DFT results

LaV2O9I (Pbcm), La_i; r²SCAN with HSE06 band edges (remark: further charges may be stable); unpaired-electron count n_unp at a net charge of +3 0.00; unpaired-electron count n_unp at a net charge of +2 1; unpaired-electron count n_unp at a net charge of 0 1
Ca4AsPO (I4mm), Vac_O; r²SCAN with HSE06 band edges (remark: further charges may be stable); unpaired-electron count n_unp at a net charge of +2 0.00; unpaired-electron count n_unp at a net charge of +1 1; unpaired-electron count n_unp at a net charge of 0 0.00